Simulation summary

At the RPBE//rev-vdW-DF2 level, MoO<sub>2</sub>Br on Mo(321) (remark: the same calculation in rev-vdW-DF2 missed its lab check on binding energies; some starts fell apart, so it may be short-lived) shows a harmonic free energy of adsorption at 10 Pa (200 °C) of -3.50 eV, a harmonic free energy of adsorption at 10 Pa (300 °C) of -3.20 eV and a harmonic free energy of adsorption at 10 Pa (400 °C) of -2.90 eV.